At the r2SCAN+rVV10 level, Cmcm BaPd(010) on P4/mmm NbIr(101) shows a work of separation of 1.95 J m⁻², a shortest nearest-neighbor distance across the interface of 2.75 Å and a contact potential difference Φ(BaPd) − Φ(NbIr) of -2.26 eV.
According to r2SCAN+rVV10, a Fe(110)/GaF3(10-14) stack (remark: this method failed a lab check: work of separation) has a work of separation of 1.53 J m⁻².